Calculated properties

compound  space group  theory  absorption of a small sphere in water (400 to 700 nm) [μm²/μm³]  absorption of a small sphere in water (700 to 1350 nm) [μm²/μm³]
HfTiSi2As2  No. 99  DFT (r2SCAN)  9.0  6.3